[HSE06-D3(BJ)//r2SCAN+rVV10] α-AlF3(01-12) with one added AlF3 unit, reaction Al* + 3 F* + 2 N2H4(g) → AlF3(N2H4)2(g) at the added Al atom (originally bonded to 5 F), 1.92 nm² cell (remark: not checked against measurements): energy of the overall reaction per atom removed = 0.38 eV
[RPBE//r2SCAN+rVV10] (001) SnF4, reaction Sn* + 4 F* + THF(g) → Sn vacancy + SnF4(THF)(g) at a top Sn atom (originally bonded to 6 F), periodic surface cell, 1.65 nm² in area (remark: not checked against measurements): energy of the overall reaction per atom removed = 0.94 eV
[rev-vdW-DF2//r2SCAN+rVV10] GaF3 (bulk) [R-3c], etch reaction GaF3(s) + 2 H2O(g) → GaF(OH)2(g) + 2 HF(g) (remark: only r2SCAN+rVV10 has a lab check's verdict): energy of the overall reaction per atom removed = 2.55 eV
[rev-vdW-DF2//r2SCAN+rVV10] HfF4(-111), reaction Hf* + 4 F* + 2 Hacac(g) → Hf vacancy + HfF2(acac)2(g) + 2 HF(g) at a top Hf atom (originally bonded to 6 F), 1.78 nm² cell (remark: r2SCAN+rVV10 missed its lab check on which materials etch): energy of the overall reaction per atom removed = 2.00 eV
[HSE06-D3(BJ)//r2SCAN+rVV10] CuCl(110), reaction Cu* + Cl* + 2 NH3(g) → Cu vacancy + CuCl(NH3)2(g) at a top Cu atom (originally bonded to 3 Cl), 1.60 nm² cell (remark: not checked against measurements; the whole slab distorted, so it may not be the real surface): energy of the overall reaction per atom removed = 0.86 eV
[RPBE//r2SCAN+rVV10] NiF2 (bulk) [P42/mnm], etch reaction NiF2(s) + 2 Hhfac(g) → Ni(hfac)2(g) + 2 HF(g) (remark: only r2SCAN+rVV10 has a lab check's verdict; a structure isn't fully relaxed; another spin state is close in energy): energy of the overall reaction per atom removed = -0.03 eV
[rev-vdW-DF2//r2SCAN+rVV10] bulk ZrF4 [C2/c], etch reaction ZrF4(s) + 3 CH3COOH(g) → ZrF(CH3COO)3(g) + 3 HF(g) (remark: only r2SCAN+rVV10 has a lab check's verdict): energy of the overall reaction per atom removed = 2.31 eV
[HSE06-D3(BJ)//r2SCAN+rVV10] fluorinated m-HfO2(-111), F areal density 18.3 × 10¹⁴ cm⁻², reaction Hf* + 4 F* + 4 iPrOH(g) → Hf vacancy + Hf(OiPr)4(g) + 4 HF(g) at a top Hf atom (originally bonded to 6 F; already out on the surface, 6.3 Å from its lattice site), on a reconstructed surface, cell area 1.31 nm² (remark: r2SCAN+rVV10 missed its lab check on which materials etch; the surface has many rebuilt forms, and lower ones may exist; the surface is metastable, as it has a lower form): energy of the overall reaction per atom removed = 4.00 eV
[r2SCAN+rVV10] (10-10) LaCl3, reaction La* + 3 Cl* + NMe3(g) → La vacancy + LaCl3(NMe3)(g) at a top La atom (originally bonded to 8 Cl), periodic surface cell, 1.96 nm² in area (remark: not checked against measurements): energy of the overall reaction per atom removed = 3.45 eV
[rev-vdW-DF2//r2SCAN+rVV10] ScF3 (bulk) [Pm-3m], etch reaction ScF3(s) + en(g) → ScF3(en)(g) (en = ethylenediamine) (remark: only r2SCAN+rVV10 has a lab check's verdict): energy of the overall reaction per atom removed = 1.24 eV
[r2SCAN+rVV10] (110) CoF2, reaction Co* + 2 F* + HCl(g) → Co vacancy + CoFCl(g) + HF(g) at a top Co atom (originally bonded to 5 F), periodic surface cell, 1.25 nm² in area (remark: this method missed its lab check on which materials etch): energy of the overall reaction per atom removed = 3.97 eV
[HSE06-D3(BJ)//r2SCAN+rVV10] ZnF2(110), reaction Zn* + 2 F* + 2 iPrOH(g) → Zn vacancy + Zn(OiPr)2(g) + 2 HF(g) at a top Zn atom (originally bonded to 5 F), 1.65 nm² cell (remark: r2SCAN+rVV10 missed its lab check on which materials etch): energy of the overall reaction per atom removed = 4.21 eV